Calculated properties

Crystal; Space group; System; Method; Result
AlBP2; No. 12; at 8 GPa; DFT-LDA; density of states within about 0.2 eV of the Fermi energy 0.230 states/eV per atom
ScN; Fm-3m; on the lattice of TiN; DFT (PBEsol); "density of states within about 0.2 eV of the Fermi energy 0.046 states/eV per atom; polycrystalline shear modulus in the Voigt-Reuss-Hill approximation 245.0 GPa; Hill-averaged Young's modulus 615.5 GPa; elastic tensor component C11 905.4 GPa; elastic tensor component C12 178.5 GPa; elastic tensor component C44 187.2 GPa"
Mo2PS2; No. 166; at 3 GPa; DFT-LDA; density of states within about 0.2 eV of the Fermi energy 0.649 states/eV per atom
niobium ditelluride; -; 2D form; LDA+SOC; density of states within about 0.2 eV of the Fermi energy 1.148 states/eV per atom
YRuBi; F-43m; -; DFT (PBE); "density of states within about 0.2 eV of the Fermi energy 1.314 states/eV per atom; average Fermi velocity 3.190 10⁵ m/s; polycrystalline shear modulus in the Voigt-Reuss-Hill approximation 33.67 GPa; Hill-averaged Young's modulus 89.79 GPa; elastic tensor component C11 149.0 GPa; elastic tensor component C12 60.33 GPa"
Sr2NbTiO6; No. 123; +4.5% biaxial strain in the (100) plane; r2SCAN meta-GGA; density of states within about 0.2 eV of the Fermi energy 0.212 states/eV per atom
diplatinum silicide; No. 194; at 12 GPa; DFT (PBEsol); density of states within about 0.2 eV of the Fermi energy 0.422 states/eV per atom
Pd2GeSi; No. 26; -; SCAN; density of states within about 0.2 eV of the Fermi energy 0.228 states/eV per atom